{"formula": "otherwise H-covered 2×1 Si(001) under an in-plane strain of −1.5%", "case": "reaction Cl* + H* → HCl(g) (recombinative desorption) with one atom from each of two neighbouring top atoms that aren't dimerised (SiH-Cl and SiH-H), 2.29 nm² surface cell", "xc": "r2SCAN+rVV10", "R(Cl-H) in the transition-state geometry, new bond [Å]": 1.95, "R(Si-H) in the transition-state geometry, bond broken [Å]": 1.70, "R(Si-Cl) in the transition-state geometry, bond broken [Å]": 3.17, "lower bound on the imaginary mode frequency at the first-order saddle point [cm-1]": 574}
{"formula": "amorphous TiO2 surface bearing 4.1 OH groups per nm²", "case": "reaction [C2H3O2]* + Ru(tmm)(CO)3 → [C2H3O2]Ru(tmm)(CO)2* + CO (Ru(tmm)(CO)3 = tricarbonyl(trimethylenemethane)ruthenium) at a full inhibitor layer of acetic acid (bound by AcOH + OH* → C2H3O2* + H2O; 4.1 per nm²), 1.46 nm² supercell", "xc": "optB88-vdW//r2SCAN+rVV10", "remark": "not checked against measurements; an unconfirmed saddle; one patch of a glass that a learned potential made", "E_TS relative to the separated reactants [eV]": 0.90, "activation energy from the adsorbed state [eV]": 1.88}
{"formula": "amorphous InGaZnO4 of low density (5.24 g/cm³)", "case": "In atom (neighbours O at 2.13, 2.18, 2.18, 2.23, 2.25 and 2.31 Å; nearest metal Zn at 3.17 Å; 3.55 Å from the defect) at interstitial H (charge 0; as H on metal; nearest metals Zn at 1.8 Å, In at 2.4 Å, Zn at 2.6 Å, In at 2.7 Å and Zn at 2.8 Å)", "xc": "HSE06 on r2SCAN geometries", "remark": "a learned potential made the glass; the structure isn't a minimum in HSE06; this form is never the stable one in HSE06", "s-orbital spin population in the atom's PAW sphere [electrons]": -0.001, "p-orbital spin population in the atom's PAW sphere [electrons]": -0.001, "on-site d spin population (PAW sphere) [electrons]": 0.000}
{"formula": "gas-phase dissociation W(CO)4(CNMe) → W(CO)3(CNMe) + CO", "case": "CNMe: methyl isocyanide", "xc": "PBE0-D3(BJ)//ωB97X-D3(BJ)", "remark": "not checked against measurements", "bond cleavage energy at 0 K [eV]": 2.03}
{"formula": "the reaction MoO2(NH)Cl* → MoO2NCl* + H* on Mo/N-terminated β-Mo2N(001)", "xc": "optB88-vdW//rev-vdW-DF2", "remark": "the same calculation in rev-vdW-DF2 missed its lab check; the program warned about an electronic state", "reaction barrier measured from the adsorbed reactant [eV]": 1.41}
{"formula": "aqueous cleavage of the Si-Si bond of SiF-Si across the dimer of a nine-atom cage cut from Si(100) and capped with H (a cluster model of silicon) by F⁻", "case": "plus 3 explicit H2O, etchant conc. 1 M, proceeding associatively", "xc": "LC-ωPBE-D3(BJ)/SMD//B3LYP-D4", "remark": "this method missed its lab check; in ωB97M-V/SMD it lies below a neighboring minimum, so is no barrier from that side", "free energy of the Si–F bond-forming transition state TS1 relative to the isolated reactants at 25 °C [kJ/mol]": 34.1}
{"formula": "molybdenum phosphide (MoP)", "sg": "P-6m2, no. 187", "case": "suspended (10-10)-oriented film, 0.84 nm in thickness,, [0001] transport at 300 K, 6 atomic planes, top and bottom surfaces differ, upper one terminated by P", "xc": "PBEsol on rescaled r2SCAN geometries", "remark": "not checked against measurements", "G_ball/W [G₀/nm]": 8.67, "ballistic conductance per unit area [×10¹⁵ S/m²]": 0.805, "ballistic G/A as a fraction of the bulk value": 1.06, "σ/σ_bulk (same constant τ)": 0.565}
{"formula": "*MoOCl2 → *MoCl2 + *O on Mo3Si(110) (Si-terminated)", "xc": "optB88-vdW//rev-vdW-DF2", "remark": "the same calculation in rev-vdW-DF2 missed its lab check", "reaction barrier measured from the adsorbed reactant [eV]": 0.38}
{"formula": "substitutional Rh on the Ru site in amorphous Ru50Ta50", "case": "averaged over sites", "xc": "DFT-r2SCAN", "remark": "this method missed its lab check; a learned potential made the glass; only 2 sites gave a value; sites were chosen for an easy hop of the host's atom", "ΔQ relative to Ru self-diffusion (ΔE_m − E_b, vacancy mechanism, E_b > 0 for attraction) [eV]": -0.08}
{"formula": "CH2 adsorbed on fluorinated α-Al2O3(0001), with 15.3 bridging F per nm²", "case": "coverage 0.73 per nm², reacted: CH2F (with F from the surface, on Al)", "xc": "r2SCAN+rVV10", "remark": "not checked against measurements; other products may be lower", "adsorption energy of the reacted state relative to the gas-phase molecule (negative if exothermic) [eV]": -0.34}
{"formula": "breakdown of C2H5 already adsorbed on ruthenium (10-15) into CH3* and CH2*", "xc": "harmonic transition-state theory on RPBE//rev-vdW-DF2", "log10 of the forward rate constant in s⁻¹ at 200 °C": 3.3, "log10 of the forward rate constant in s⁻¹ at 300 °C": 5.1, "log10 of the forward rate constant in s⁻¹ at 400 °C": 6.5, "log10 of the reverse reaction rate per site in s⁻¹ at unit coverages and 300 °C": 2.2}
{"formula": "ZrO2:Be (Pca2₁, 6.25% cation-site substitution, 3.12% of O sites vacant for charge balance)", "case": "σ = 0, Zr30Be2O62 SQS (one configuration), homogeneous P reversal through Pbcm, O anions traversing the metal planes", "xc": "r2SCAN+rVV10", "remark": "this method missed its lab check; real films switch at far lower fields", "intrinsic coercive field from the maximum slope of the switching path, forward [MV/cm]": 19.4, "backward intrinsic coercive field (maximum-slope estimate from the switching path) [MV/cm]": 20.5}